Relaxed structures from a DFT study of Sr on La's site next to interstitial H in LaAlO3 (R-3c)

They can include metastable forms and reference structures, such as a clean host or a free molecule. Learned potentials proposed many of the starting structures, and made any amorphous part.

A periodic cell (Al32HLa31O96Sr), relaxed in DD-r2SCAN (22.6% exact exchange):
161
Lattice="0 0 -13.0462 0 -12.3347 4.3487 -10.6821 6.1673 4.3487" pbc="T T T"
La -0.035 -3.121 -11.913
O -1.357 -0.639 -11.894
Al -5.337 3.082 -10.871
O -1.298 -2.383 -9.867
O -3.97 2.236 -9.884
La -0.008 -0.002 -9.784
O -2.674 -0.094 -9.647
Al -0.013 -12.268 -8.66
Al -2.669 -7.711 -8.696
Al -5.338 -3.079 -8.69
Al -0.001 -3.082 -8.692
Al -2.673 1.542 -8.7
O -0.007 -10.675 -7.741
O -2.702 -6.07 -7.744
O -0.007 -1.454 -7.728
O -5.362 -1.442 -7.742
O -8.034 3.177 -7.75
O -4.042 -8.379 -7.583
La -5.331 -6.168 -7.61
La -0.002 -6.17 -7.611
O -6.712 -3.745 -7.58
O -1.369 -3.747 -7.572
La -8.002 -1.544 -7.605
La -2.674 -1.54 -7.604
O -9.393 0.883 -7.583
O -4.048 0.887 -7.575
La -5.343 3.081 -7.607
O -1.375 -8.389 -7.5
O -4.036 -3.756 -7.486
O -6.719 0.856 -7.499
Al -0.004 -9.245 -6.52
Al -8.007 -4.625 -6.521
Al -2.664 -4.625 -6.512
Al -5.34 -0.001 -6.518
Al -8.022 4.621 -6.533
O -1.3 -5.5 -5.554
O -1.3 -10.139 -5.47
O -6.636 -5.477 -5.538
O -3.966 -5.494 -5.457
O -6.636 -0.884 -5.466
O -3.96 -0.863 -5.547
O -9.306 -0.842 -5.538
O -9.318 3.746 -5.473
O -6.648 3.765 -5.54
La -7.974 -7.701 -5.446
La -2.67 -7.705 -5.437
La -5.333 -3.072 -5.422
O -1.285 -0.867 -5.447
La -8.008 1.543 -5.434
La -2.686 1.546 -5.438
O -5.333 -7.796 -5.31
O -8.008 -3.176 -5.31
O -2.606 -3.177 -5.265
O -5.325 1.443 -5.295
O -10.677 1.46 -5.319
Al -0.005 -6.178 -4.36
Al -5.339 -6.164 -4.346
Al -8.013 -1.541 -4.348
Al -2.66 -1.53 -4.306
Al -5.342 3.083 -4.348
O -2.678 -9.157 -3.394
O -5.362 -4.542 -3.385
O -0.02 -4.545 -3.437
O -8.015 0.095 -3.395
O -2.714 0.117 -3.415
La -0.001 -9.257 -3.262
La -8.004 -4.623 -3.259
O -4.065 -2.222 -3.257
O -1.373 -11.491 -3.164
O -9.397 -6.873 -3.189
O -4.045 -6.858 -3.162
O -6.719 -6.835 -3.237
O -1.377 -6.824 -3.229
La -2.691 -4.621 -3.235
O -9.39 -2.192 -3.229
O -6.726 -2.248 -3.167
La -5.333 -0.006 -3.247
O -9.381 2.392 -3.168
O -6.711 2.422 -3.225
O -1.32 -2.167 -3.074
Al -2.673 -7.706 -2.177
Al -5.349 -3.084 -2.172
Al -8.014 1.54 -2.175
Al -2.666 1.52 -2.168
H -0.674 -1.477 -1.622
O -1.298 -8.549 -1.186
O -9.312 -3.934 -1.191
O -3.989 -3.95 -1.175
O -6.66 0.701 -1.172
O -1.273 0.683 -1.202
O -9.311 5.329 -1.179
O -3.975 -8.59 -1.127
La -5.343 -6.164 -1.087
La -0.004 -6.192 -1.079
O -6.648 -3.972 -1.122
O -1.261 -4.001 -1.121
La -8.011 -1.542 -1.091
O -9.316 0.654 -1.132
O -4.011 0.718 -1.113
La -10.679 3.097 -1.109
La -5.331 3.075 -1.093
O -8.01 -6.265 -0.966
O -2.668 -6.262 -0.956
O -5.391 -1.629 -0.961
Sr -2.85 -1.543 -1.034
O -8.01 2.996 -0.958
O -10.675 -1.645 -0.947
Al -8.015 -4.626 -0.005
Al -2.669 -4.619 0.001
Al -5.352 0.003 0.002
Al -8.009 4.624 0.002
O -5.364 -7.616 0.951
O -0.008 -7.625 0.966
O -8.026 -2.992 0.959
O -2.668 -3.03 1.011
O -5.367 1.632 0.972
O -1.362 -9.924 1.106
La -8.004 -7.71 1.087
La -2.677 -7.716 1.089
O -9.382 -5.291 1.114
O -4.046 -5.299 1.123
La -5.335 -3.087 1.088
O -6.72 -0.658 1.127
La -7.985 1.527 1.075
La -2.685 1.526 1.081
O -9.378 3.959 1.139
O -4.033 -9.92 1.186
O -6.714 -5.316 1.187
O -1.373 -5.337 1.189
O -9.386 -0.686 1.189
O -4.061 -0.697 1.197
Al -10.65 2.963 2.116
Al -10.68 -6.165 2.163
Al -5.34 -6.173 2.174
Al -0.001 -6.173 2.177
Al -8.013 -1.539 2.175
Al -2.672 -1.542 2.17
O -9.306 2.229 3.146
O -6.642 -7.043 3.228
O -3.97 -7.031 3.157
O -1.293 -7.045 3.238
O -9.309 -2.414 3.231
O -6.64 -2.398 3.159
O -3.971 -2.419 3.243
O -6.64 2.211 3.236
La -0.006 -9.242 3.252
La -7.993 -4.615 3.25
La -2.681 -4.619 3.254
La -5.34 0.001 3.262
O -2.634 -9.346 3.391
O -10.663 -4.699 3.367
O -5.321 -4.72 3.4
O -7.997 -0.093 3.4
O -10.677 4.545 3.402
Al -10.681 -3.071 4.342
Al -8.015 1.544 4.349
O -8.021 -6.073 5.304
La -10.655 -6.091 5.359
O -6.707 -8.397 5.535
O -9.382 -3.782 5.526
O -9.307 -5.515 7.579

A periodic cell (Al32HLa31O96Sr, charge -2), relaxed in DD-r2SCAN (22.6% exact exchange):
161
Lattice="0 0 -13.0462 0 -12.3347 4.3487 -10.6821 6.1673 4.3487" pbc="T T T"
Al -2.663 -1.53 -10.879
Al -5.344 3.083 -10.868
O -0.059 -4.568 -9.862
O -2.722 0.091 -9.864
La -2.617 -4.617 -9.774
O -1.249 -2.161 -9.768
La -5.318 -0.019 -9.786
La -0.009 0.003 -9.795
O -1.25 -6.989 -9.722
O -6.588 2.258 -9.709
O -3.923 -2.199 -9.604
Al -5.354 -3.086 -8.685
O -1.407 -3.791 -7.654
O -4.091 0.815 -7.682
O -1.425 -8.628 -7.616
La -0.003 -6.168 -7.607
O -4.098 -3.994 -7.606
La -8.007 -1.545 -7.604
La -2.683 -1.538 -7.607
O -6.766 0.628 -7.6
O -1.413 0.63 -7.611
La -5.345 3.08 -7.614
O -9.415 5.26 -7.608
O -2.578 -6.217 -7.537
O -5.288 -1.591 -7.5
O -7.916 3.037 -7.544
Al -0.001 -9.245 -6.523
Al -8.021 -4.621 -6.513
Al -2.677 -4.622 -6.519
Al -5.348 0 -6.514
Al -0.002 -0.002 -6.52
Al -8.011 4.626 -6.519
O -5.44 -7.667 -5.496
O -0.097 -7.656 -5.511
O -8.134 -3.037 -5.474
O -2.774 -3.035 -5.504
O -5.428 1.596 -5.512
O -1.242 -10.054 -5.36
O -3.921 -9.864 -5.428
La -2.673 -7.703 -5.441
O -9.262 -5.458 -5.374
O -3.925 -5.455 -5.376
O -6.603 -5.253 -5.428
O -1.257 -5.247 -5.432
La -5.346 -3.08 -5.435
La -0.008 -3.078 -5.431
O -1.254 -0.828 -5.377
O -9.265 -0.617 -5.429
O -3.928 -0.618 -5.43
La -8.016 1.548 -5.437
La -2.67 1.54 -5.42
O -9.257 3.805 -5.366
O -6.6 -0.814 -5.349
Al -5.343 -6.169 -4.353
Al -0.001 -6.171 -4.352
Al -2.665 -10.786 -4.35
Al -8.016 -1.539 -4.337
Al -2.673 -1.541 -4.334
Al -10.674 3.092 -4.347
Al -5.347 3.078 -4.347
O -4.088 -7.092 -3.272
O -6.761 -6.888 -3.326
O -1.413 -6.901 -3.346
La -8.01 -4.632 -3.255
O -6.764 -2.464 -3.26
O -1.393 -2.468 -3.3
O -4.103 -2.268 -3.346
O -9.439 -2.239 -3.314
O -9.43 2.158 -3.268
O -4.09 2.163 -3.276
O -6.77 2.345 -3.33
La -8.003 4.619 -3.252
O -2.584 -9.303 -3.187
O -10.57 -4.654 -3.201
O -5.254 -4.676 -3.21
La -2.672 -4.609 -3.243
O -7.922 -0.055 -3.183
La -5.324 -0.017 -3.24
O -2.576 -0.021 -3.231
La -0.028 -0.018 -3.242
O -10.579 4.58 -3.193
Al -2.664 -7.71 -2.181
Al -5.328 -3.086 -2.173
Al -0.006 -3.081 -2.174
Al -8.017 1.53 -2.171
Al -2.675 1.532 -2.172
O -2.714 -6.123 -1.197
O -5.453 -1.492 -1.159
O -0.107 -10.748 -1.149
O -6.597 -8.342 -1.085
O -1.248 -8.339 -1.089
La -5.324 -6.159 -1.088
La -0.005 -6.162 -1.088
O -8.108 -6.123 -1.146
O -1.227 -3.951 -1.053
O -3.945 -3.77 -1.099
O -9.267 -3.705 -1.08
La -8.002 -1.545 -1.082
Sr -2.665 -1.546 -1.074
O -0.047 -1.502 -1.144
O -6.606 0.912 -1.074
O -8.134 3.105 -1.144
La -5.336 3.074 -1.087
O -3.923 -8.52 -1.017
O -6.61 -3.923 -1.045
O -9.268 0.697 -1.03
O -3.95 0.763 -1.028
Al -0.006 -9.253 0.007
Al -8.012 -4.631 0.004
Al -2.667 -4.621 -0.014
Al -5.326 -0.002 0
Al -0.005 -0.004 0
Al -8.019 4.613 -0.001
O -4.084 -5.517 0.916
O -1.423 -9.961 1.026
O -9.43 -5.34 1.032
La -5.337 -3.074 1.049
O -6.761 -0.713 1.031
O -9.427 3.914 1.029
La -2.694 -7.694 1.085
O -6.76 -5.553 1.085
O -1.403 -5.55 1.069
La -10.681 -3.09 1.092
O -2.484 -3.097 1.107
La -0.023 -3.07 1.062
O -9.429 -0.925 1.085
O -4.086 -0.876 1.116
O -1.376 -0.674 1.077
O -10.572 1.49 1.141
La -8.01 1.531 1.09
La -2.675 1.512 1.073
O -6.77 3.7 1.095
O -5.285 -7.8 1.173
O -7.932 -3.134 1.154
O -5.258 1.5 1.162
Al -5.354 -6.181 2.181
Al -8.008 -1.549 2.181
H -4.102 -3.917 2.262
O -2.763 -9.194 3.187
O -8.099 0.04 3.199
O -1.244 -11.399 3.265
La -0.008 -9.247 3.263
O -6.616 -7.073 3.299
O -9.276 -6.8 3.271
O -3.942 -6.802 3.268
La -8.022 -4.627 3.276
O -9.264 -2.373 3.333
O -6.6 -2.173 3.28
O -9.252 2.45 3.254
La -8.02 4.627 3.262
O -5.631 -4.696 3.357
Al -2.679 -7.71 4.347
Al -8.009 1.538 4.349
O -4.097 -8.423 5.373
La -5.355 -6.164 5.415
O -9.444 -4.01 5.443
O -6.786 -3.746 5.436
O -9.428 0.823 5.364
O -7.905 -6.206 5.49
O -10.584 -1.591 5.507
Al -10.676 0.003 6.515

A periodic cell (Al32HLa31O96Sr), relaxed in r2SCAN:
161
Lattice="0 0 -13.1111 0 -12.3986 4.3704 -10.7375 6.1993 4.3704" pbc="T T T"
La -0.036 -3.138 -11.972
O -1.378 -0.623 -11.955
Al -5.366 3.099 -10.925
O -1.292 -2.39 -9.928
O -3.978 2.252 -9.946
La -0.008 -0.002 -9.834
O -0.001 -4.737 -9.708
O -2.696 -0.101 -9.685
Al -0.014 -12.332 -8.704
Al -2.683 -7.75 -8.739
Al -5.366 -3.095 -8.732
Al -0.001 -3.098 -8.735
Al -2.687 1.55 -8.743
O 0 -10.723 -7.788
O -2.712 -6.095 -7.793
O -0.001 -1.455 -7.775
O -5.385 -1.443 -7.79
O -8.07 3.2 -7.798
O -4.076 -8.406 -7.624
La -5.359 -6.201 -7.647
La -0.003 -6.202 -7.649
O -6.759 -3.748 -7.62
O -1.388 -3.749 -7.613
La -8.043 -1.552 -7.642
La -2.688 -1.548 -7.642
O -9.455 0.905 -7.624
O -4.081 0.909 -7.615
La -5.372 3.097 -7.645
O -1.395 -8.436 -7.524
O -4.069 -3.778 -7.51
O -6.766 0.857 -7.523
Al -0.004 -9.293 -6.552
Al -8.048 -4.648 -6.553
Al -5.368 -0.001 -6.55
Al -8.064 4.644 -6.566
Al -2.677 -4.649 -6.545
O -6.659 -5.501 -5.578
O -1.295 -5.526 -5.596
O -3.968 -0.864 -5.587
O -9.341 -0.841 -5.578
O -6.671 3.788 -5.58
O -1.294 -10.209 -5.495
La -8.018 -7.74 -5.473
La -2.684 -7.745 -5.464
O -3.975 -5.539 -5.481
O -6.658 -0.906 -5.489
O -1.28 -0.887 -5.47
La -8.05 1.551 -5.461
La -2.7 1.554 -5.465
O -9.354 3.748 -5.497
La -5.36 -3.088 -5.448
O -5.366 -7.843 -5.328
O -8.055 -3.198 -5.327
O -2.622 -3.2 -5.279
O -5.358 1.443 -5.311
Al -5.367 -6.196 -4.368
Al -0.005 -6.21 -4.382
Al -8.054 -1.548 -4.37
Al -5.37 3.099 -4.37
Al -2.673 -1.538 -4.327
O -0.015 -4.562 -3.465
O -2.685 -9.198 -3.42
O -5.384 -4.559 -3.41
O -8.05 0.102 -3.421
O -2.723 0.124 -3.44
La -0.001 -9.306 -3.278
O -6.767 -6.853 -3.256
La -8.046 -4.647 -3.275
La -2.705 -4.647 -3.251
O -4.097 -2.217 -3.275
La -5.361 -0.006 -3.263
O -1.393 -11.555 -3.168
O -9.46 -6.914 -3.193
O -4.079 -6.897 -3.166
O -1.397 -6.842 -3.248
O -6.773 -2.264 -3.17
O -9.451 -2.185 -3.248
O -9.442 2.4 -3.172
O -6.758 2.452 -3.244
O -1.337 -2.179 -3.074
Al -2.687 -7.747 -2.188
Al -5.377 -3.101 -2.183
Al -8.056 1.548 -2.186
Al -2.68 1.529 -2.179
H -0.681 -1.496 -1.641
O -1.292 -8.589 -1.204
O -9.348 -3.951 -1.209
O -3.997 -3.967 -1.192
O -6.684 0.708 -1.189
O -1.269 0.694 -1.219
O -9.347 5.36 -1.197
O -3.984 -8.651 -1.13
La -5.37 -6.195 -1.092
La -0.004 -6.226 -1.084
O -6.67 -4.009 -1.123
O -1.256 -4.039 -1.124
La -8.053 -1.55 -1.097
O -9.352 0.639 -1.135
O -4.022 0.71 -1.116
La -10.734 3.113 -1.116
La -5.357 3.09 -1.098
O -8.057 -6.304 -0.962
O -2.688 -6.301 -0.951
O -5.423 -1.644 -0.957
Sr -2.866 -1.55 -1.037
O -8.058 3.004 -0.954
O -10.736 -1.661 -0.942
O -0.004 -1.634 -0.945
Al -8.057 -4.65 -0.005
Al -2.683 -4.644 0.001
Al -5.38 0.004 0.002
Al -8.051 4.648 0.002
O -5.386 -7.648 0.945
O -0.002 -7.659 0.963
O -8.062 -3.001 0.954
O -2.674 -3.04 1.008
O -5.391 1.646 0.969
O -1.381 -9.96 1.108
La -2.691 -7.756 1.095
La -8.046 -7.75 1.093
O -9.444 -5.301 1.116
O -4.079 -5.309 1.126
La -5.364 -3.104 1.094
O -6.766 -0.645 1.13
La -8.026 1.535 1.08
La -2.699 1.536 1.087
O -9.438 3.995 1.141
O -4.065 -9.973 1.203
O -1.392 -5.369 1.206
O -6.761 -5.347 1.206
O -9.446 -0.693 1.207
O -4.092 -0.705 1.213
Al -10.703 2.975 2.125
Al -10.736 -6.197 2.174
Al -5.368 -6.206 2.185
Al -0.001 -6.205 2.188
Al -8.054 -1.548 2.186
Al -2.685 -1.55 2.181
O -9.341 2.243 3.148
O -6.664 -7.098 3.247
O -3.978 -7.064 3.159
O -6.662 -2.408 3.162
La -0.006 -9.29 3.268
O -1.287 -7.097 3.258
La -8.035 -4.639 3.267
La -2.695 -4.643 3.269
O -9.345 -2.443 3.251
O -3.98 -2.448 3.262
La -5.367 0.001 3.278
O -6.662 2.206 3.256
O -2.652 -9.399 3.417
O -5.353 -4.752 3.427
O -10.723 -4.729 3.392
O -8.043 -0.101 3.426
Al -10.736 -3.087 4.364
Al -8.057 1.552 4.37
O -8.058 -6.098 5.322
La -10.71 -6.124 5.388
O -6.754 -8.444 5.575
O -9.442 -3.806 5.565
O -9.343 -5.559 7.621

A periodic cell (Al32HLa31O96Sr, charge -2), relaxed in r2SCAN:
161
Lattice="0 0 -13.1111 0 -12.3986 4.3704 -10.7375 6.1993 4.3704" pbc="T T T"
Al -2.676 -1.538 -10.933
Al -5.372 3.099 -10.921
O -0.07 -4.589 -9.915
O -2.748 0.094 -9.917
O -1.248 -7.033 -9.765
La -2.632 -4.641 -9.823
O -1.248 -2.161 -9.818
La -5.344 -0.019 -9.835
La -0.009 0.003 -9.844
O -6.613 2.261 -9.752
O -3.935 -2.22 -9.647
Al -5.381 -3.101 -8.727
O -1.44 -8.687 -7.653
O -1.423 -3.803 -7.697
O -4.121 0.827 -7.725
La -5.373 3.095 -7.651
O -2.582 -6.252 -7.57
La -0.004 -6.201 -7.645
O -4.128 -4.027 -7.642
La -8.049 -1.554 -7.642
La -2.698 -1.548 -7.645
O -6.809 0.617 -7.637
O -1.429 0.62 -7.648
O -7.947 3.05 -7.577
O -9.473 5.274 -7.644
O -5.306 -1.603 -7.533
Al -0.001 -9.293 -6.555
Al -2.691 -4.646 -6.55
Al -0.002 -0.002 -6.553
Al -8.053 4.65 -6.551
Al -8.062 -4.645 -6.546
Al -5.376 0 -6.546
O -3.933 -9.902 -5.455
O -5.479 -7.703 -5.529
La -2.686 -7.742 -5.468
O -0.109 -7.692 -5.543
O -6.629 -5.267 -5.456
O -1.255 -5.261 -5.46
La -5.373 -3.095 -5.461
La -0.008 -3.093 -5.458
O -8.185 -3.049 -5.507
O -2.799 -3.048 -5.534
O -9.305 -0.607 -5.457
O -3.94 -0.609 -5.458
La -8.058 1.557 -5.464
O -5.467 1.608 -5.544
O -1.24 -10.115 -5.382
O -9.301 -5.493 -5.396
O -3.936 -5.492 -5.397
O -6.626 -0.826 -5.371
O -1.252 -0.841 -5.4
La -2.683 1.548 -5.446
O -9.296 3.816 -5.388
Al -2.679 -10.842 -4.371
Al -5.371 -6.201 -4.375
Al -0.001 -6.203 -4.374
Al -8.058 -1.547 -4.359
Al -2.687 -1.549 -4.356
Al -10.729 3.108 -4.369
Al -5.375 3.094 -4.369
O -1.43 -6.928 -3.367
O -4.132 -2.27 -3.365
O -6.814 2.366 -3.352
La 0.001 -9.307 -3.273
O -4.117 -7.143 -3.287
O -6.805 -6.914 -3.347
La -8.052 -4.657 -3.271
La -2.686 -4.634 -3.259
O -6.808 -2.49 -3.276
O -1.409 -2.493 -3.314
O -9.497 -2.243 -3.336
La -5.353 -0.017 -3.256
La -0.028 -0.018 -3.259
O -9.487 2.155 -3.283
O -4.12 2.161 -3.291
La -8.045 4.642 -3.269
O -2.587 -9.355 -3.198
O -10.615 -4.681 -3.214
O -5.27 -4.703 -3.222
O -7.952 -0.059 -3.194
O -2.578 -0.024 -3.243
O -10.623 4.601 -3.205
Al -2.678 -7.75 -2.192
Al -5.356 -3.103 -2.184
Al -0.005 -3.097 -2.185
Al -8.059 1.538 -2.182
Al -2.689 1.54 -2.184
O -0.117 -10.801 -1.159
O -8.162 -6.152 -1.156
O -2.739 -6.152 -1.205
O -5.49 -1.498 -1.167
O -0.057 -1.507 -1.153
O -8.185 3.125 -1.155
O -6.623 -8.371 -1.091
O -1.245 -8.369 -1.095
La -5.35 -6.189 -1.094
La -0.004 -6.193 -1.093
O -1.226 -3.978 -1.054
O -3.959 -3.778 -1.104
O -9.308 -3.711 -1.086
La -8.044 -1.552 -1.087
Sr -2.679 -1.554 -1.079
O -6.632 0.929 -1.08
La -5.362 3.09 -1.092
O -3.934 -8.572 -1.017
O -6.638 -3.951 -1.046
O -9.307 0.693 -1.03
O -3.962 0.759 -1.028
Al -0.006 -9.301 0.007
Al -8.055 -4.655 0.004
Al -2.681 -4.645 -0.014
Al -5.354 -0.002 0.001
Al -0.005 -0.004 0
Al -8.06 4.637 -0.001
O -4.113 -5.536 0.92
O -1.439 -10.004 1.026
O -9.489 -5.36 1.032
O -6.805 -0.71 1.031
O -9.485 3.942 1.029
La -2.709 -7.734 1.09
O -6.803 -5.595 1.091
O -1.418 -5.591 1.074
La -5.368 -3.091 1.052
O -2.488 -3.115 1.116
La -0.023 -3.087 1.069
O -9.486 -0.943 1.092
O -4.115 -0.895 1.122
O -1.392 -0.67 1.077
La -8.052 1.538 1.096
La -2.69 1.52 1.079
O -6.813 3.706 1.101
O -5.302 -7.843 1.184
O -7.965 -3.153 1.165
O -10.617 1.495 1.151
O -5.275 1.504 1.172
Al -5.381 -6.215 2.192
Al -8.05 -1.557 2.192
H -4.117 -3.93 2.268
O -2.786 -9.24 3.199
O -8.152 0.043 3.21
O -1.243 -11.448 3.281
La -0.007 -9.294 3.28
O -6.641 -7.113 3.322
O -9.315 -6.822 3.286
O -3.955 -6.827 3.284
La -8.062 -4.65 3.291
O -6.627 -2.172 3.296
O -9.291 2.475 3.27
La -8.062 4.652 3.278
O -5.657 -4.712 3.362
O -9.304 -2.393 3.355
Al -2.693 -7.75 4.369
Al -8.051 1.546 4.371
O -4.126 -8.46 5.396
La -5.383 -6.197 5.442
O -9.485 0.835 5.386
O -7.936 -6.242 5.522
O -9.502 -4.044 5.471
O -6.829 -3.761 5.454
O -10.628 -1.602 5.539
Al -10.731 0.003 6.548

A periodic cell (Al32HLa31O96Sr, charge +1, net moment 1 μB), relaxed in HSEsol:
161
Lattice="0 0 -12.9794 0 -12.2856 4.3265 -10.6397 6.1428 4.3265" pbc="T T T"
La -2.694 1.554 -11.869
O -1.343 -2.412 -9.837
O -4.038 2.157 -9.784
O -1.373 -6.822 -9.719
O -4.023 -2.208 -9.701
La -5.324 -0.004 -9.729
O -2.488 -0.022 -9.704
O -6.697 2.399 -9.73
Al -2.661 -7.675 -8.649
Al -5.317 -3.065 -8.645
O -0.177 -10.685 -7.612
La -5.314 -6.13 -7.577
O -2.843 -6.094 -7.627
La -0.002 -6.131 -7.567
O -1.297 -3.908 -7.597
La -7.978 -1.527 -7.572
O -5.506 -1.494 -7.622
La -2.668 -1.529 -7.565
O -0.166 -1.5 -7.62
O -3.944 0.675 -7.582
O -8.174 3.111 -7.638
O -1.286 -8.268 -7.506
O -3.947 -3.661 -7.488
O -6.612 0.938 -7.504
Al -5.316 -9.212 -6.491
Al -0.003 -9.199 -6.481
Al -2.66 -4.601 -6.484
Al -5.322 -0.001 -6.489
Al -0.001 0.001 -6.51
Al -7.988 4.603 -6.497
O -1.376 -5.552 -5.487
O -6.719 -5.527 -5.453
O -9.351 -0.903 -5.46
O -4.023 -0.939 -5.482
O -6.701 3.673 -5.474
O -1.383 -9.875 -5.394
La -7.91 -7.691 -5.427
O -5.177 -7.703 -5.367
La -2.664 -7.674 -5.404
O -4.043 -5.274 -5.394
O -7.832 -3.1 -5.371
La -5.32 -3.063 -5.402
La -10.63 -3.019 -5.396
O -6.693 -0.675 -5.395
O -1.364 -0.674 -5.393
O -10.485 1.52 -5.377
La -7.977 1.533 -5.407
O -5.144 1.497 -5.356
La -2.68 1.523 -5.419
O -9.352 3.937 -5.4
O -2.446 -3.109 -5.316
Al -2.662 -10.745 -4.326
Al -0.002 -6.154 -4.336
Al -10.602 -6.071 -4.265
Al -5.325 -6.139 -4.323
Al -7.981 -1.53 -4.326
Al -2.652 -1.523 -4.289
Al -10.636 3.083 -4.337
Al -5.324 3.072 -4.328
O -2.831 -9.187 -3.279
O -6.614 -7.009 -3.262
O -5.491 -4.583 -3.285
O -0.2 -4.588 -3.342
O -9.267 -2.386 -3.253
O -3.965 -2.402 -3.273
O -8.139 0.034 -3.287
O -2.858 0.071 -3.331
O -6.603 2.211 -3.259
O -1.283 -11.365 -3.197
La -5.321 -9.212 -3.238
La -0.003 -9.205 -3.249
O -1.283 -7.02 -3.244
O -9.282 -6.757 -3.203
O -3.948 -6.758 -3.196
La -7.963 -4.58 -3.229
La -2.694 -4.606 -3.233
O -6.618 -2.17 -3.208
La -5.329 -0.012 -3.244
O -9.27 2.458 -3.196
O -1.231 -2.069 -3.097
Al -2.669 -7.684 -2.157
Al -5.333 -3.072 -2.164
Al -7.976 1.54 -2.168
Al -2.701 1.531 -2.175
H -0.595 -1.431 -1.624
O -1.393 -8.619 -1.094
O -4.05 -8.352 -1.075
La -0.011 -6.162 -1.075
La -10.637 -6.135 -1.054
La -5.324 -6.145 -1.078
O -9.364 -3.997 -1.134
O -4.048 -3.995 -1.13
O -6.712 -3.764 -1.087
O -1.33 -3.794 -1.069
Sr -2.834 -1.605 -1.061
La -7.963 -1.531 -1.081
O -6.688 0.643 -1.129
O -1.348 0.584 -1.127
O -9.352 0.862 -1.077
O -4.022 0.856 -1.06
La -10.627 3.065 -1.106
La -5.323 3.074 -1.083
O -9.359 5.232 -1.128
O -7.819 -6.179 -1.042
O -2.503 -6.181 -1.036
O -10.464 -1.57 -1.027
O -5.264 -1.57 -1.035
O -7.816 3.052 -1.048
Al -7.983 -4.605 -0.004
Al -2.661 -4.601 -0.004
Al -5.325 -0.003 0.003
Al -7.971 4.602 -0.005
O -5.503 -7.643 1.031
O -8.149 -3.033 1.034
O -1.318 -0.792 1.005
O -5.474 1.576 1.035
O -1.247 -10.123 1.138
O -3.94 -9.8 1.142
La -7.976 -7.677 1.072
La -2.673 -7.656 1.083
O -0.167 -7.658 1.05
O -9.263 -5.47 1.069
O -3.948 -5.478 1.068
O -6.605 -5.21 1.137
O -1.297 -5.241 1.143
La -5.324 -3.063 1.077
O -2.826 -3.067 1.077
La -0.026 -3.119 1.095
O -6.624 -0.833 1.084
O -9.272 -0.597 1.146
La -7.954 1.518 1.067
O -9.255 3.731 1.083
O -3.985 -0.623 1.163
Al -2.685 -1.531 2.149
Al -10.618 2.943 2.107
Al -5.32 -6.142 2.161
Al -0.005 -6.142 2.167
Al -7.985 -1.528 2.165
O -4.035 -7.076 3.185
La -7.948 -4.595 3.227
La -2.663 -4.599 3.24
O -6.69 -2.461 3.183
O -9.348 2.131 3.165
O -2.479 -9.267 3.307
O -6.696 -6.809 3.253
O -10.473 -4.632 3.282
O -5.143 -4.637 3.296
O -9.362 -2.207 3.25
O -7.808 -0.038 3.309
O -10.476 4.584 3.308
Al -10.628 -3.061 4.33
Al -7.984 1.535 4.324
La -10.579 -6.09 5.264
O -3.941 -8.53 5.407
O -8.14 -6.115 5.364
O -6.602 -3.934 5.397
O -9.256 -3.69 5.442
O -9.281 0.684 5.393
O -6.598 -8.289 5.456
Al -7.983 -4.598 6.485
O -9.401 -5.273 7.56
